DFT results

TaMnNiRh5 [Pmmm]
functional: BEEF-vdW
E_f: -0.34 eV atom⁻¹

tetragonal Pd4 Si4 Sr1 [No. 87]
functional: DFT-PBEsol
remark: without LO-TO splitting
ω_max(Γ): 412 1/cm

orthorhombic C1 Ge1 Si2 (100) [No. 42], film thickness 7.0 Å
functional: DFT (LDA)
calculated bandgap energy: 0.71 eV

Y6UO12 [R-3], N substituting for O (4-fold site), 1 in 24
functional: MACE-MPA-0 (machine-learned potential)
substitution energy: 5.40 eV

hexagonal Al1 Bi2 Hf3 Zr3 [No. 189]
functional: DFT-r2SCAN
lattice parameter along the a axis: 7.605 Å
unit cell dimension c: 4.060 Å

trigonal Mo3 N6 Ti1 Zr2 [No. 149], neutral antisite titanium on the molybdenum sublattice (Ti_{Mo}) (site 1 of 3), supercell size: 36 atoms, reference: pure elements
functional: DFT (LDA)
remark: doubtful: it includes the strain energy of another functional's geometry
energy of formation: -2.06 eV

cubic Ga1 In1 La1 Y1 (110) [No. 216], film thickness 7.9 Å
functional: DFT-PBEsol
workfunction: 3.46 eV

rhombohedral Cu1 Rh2 Sr3 [No. 167], neutral missing strontium atom (v_{Sr}), supercell size: 24 atoms
functional: DFT-HSE06
average DOS within approximately ±0.4 eV of the Fermi level: 0.334 states/eV per atom

hexagonal Al2 As1 In1 P2 [No. 186], germanium substitutional on arsenic (Ge_{As}), 1/8 substitution
functional: PBEsol+D3
remark: doubtful: the moment doesn't fit the electron count, so bands are partly filled on this k-mesh
total spin moment per cell: 0.527 μB
largest single-site spin moment (m_max): 0.056 μB

tetragonal Ba1 Ga3 Mg1 [No. 119], neutral antisite barium on the magnesium sublattice (Ba_{Mg}), supercell size: 25 atoms
functional: DFT-HSE06
average DOS within approximately ±0.4 eV of the Fermi level: 0.319 states/eV per atom

rhombohedral Al1 Ba2 Pt2 (10-10) [No. 166], film thickness 3.8 Å
functional: DFT-HSE06
remark: doubtful: the cells may differ in a second way, such as a distortion that only some of them made, so their differences needn't come from the stated change
workfunction: 2.35 eV

trigonal Cl6 Cs2 Sn1 [No. 164], neutral interstitial cesium (Cs_{i}), supercell size: 27 atoms, reference: pure elements
functional: DFT-HSE06
energy of formation: -0.81 eV

tetragonal B2 Co1 Ir1 Sc1 [No. 119], neutral missing scandium atom (v_{Sc}), supercell size: 25 atoms, reference: pure elements
functional: AM05
remark: doubtful: it includes the strain energy of another functional's geometry
energy of formation: 4.68 eV

CsTe [Pbam], Ba substituting for Cs, 25% Ba
functional: DFT (LDA)
remark: doubtful: the moment doesn't fit the electron count, so bands are partly filled on this k-mesh
total spin moment per cell: 0.724 μB
largest single-site spin moment (m_max): 0.162 μB

monoclinic Hf1 N3 Ti2 [No. 12]
functional: AM05
calculated bandgap energy: 0.00 eV

Hf5Ru4Ni [P4/mmm]
functional: WC
remark: doubtful: it includes the strain energy of another functional's geometry
E_f: -0.70 eV atom⁻¹

monoclinic Al3 Rh7 (110) [No. 12], film thickness 7.8 Å
functional: DFT-PBEsol
average DOS within approximately ±0.2 eV of the Fermi level: 0.984 states/eV per atom

alpha-Sr2CrO4
functional: DFT-HSE06
net magnetization: 0.29 μB/atom

triclinic O2 Si1 [No. 2], lead substitutional on silicon (Pb_{Si}) (site 2 of 2), 1/12 substitution
functional: PBEsol+D3(BJ)
calculated ε(lowest unoccupied) − ε(highest occupied): 2.822 eV

tetragonal Ag1 Ga1 Mg2 S4 (100) [No. 121], film thickness 11.4 Å
functional: DFT-r2SCAN
surface energy γ: 0.92 J/m2

monoclinic Al2 B3 In1 N6 [No. 8], neutral missing nitrogen atom (v_{N}) (site 1 of 6), supercell size: 36 atoms
functional: WC
remark: doubtful: the moment doesn't fit the electron count, so bands are partly filled on this k-mesh
total spin moment per cell: 0.852 μB
largest single-site spin moment (m_max): 0.054 μB

trigonal Br6 Cs1 Ge1 Sb1 [No. 149]
functional: MGGAC
calculated smallest direct gap: 3.433 eV

orthorhombic Ag1 Cu2 Ga1 S4 [No. 31]
functional: HSEsol
average DOS within approximately ±0.4 eV of the Fermi level: 0.511 states/eV per atom

orthorhombic Al3 Pt1 (100) [No. 62], film thickness 10.2 Å
functional: DFT-PBEsol
calculated bandgap energy: 0.00 eV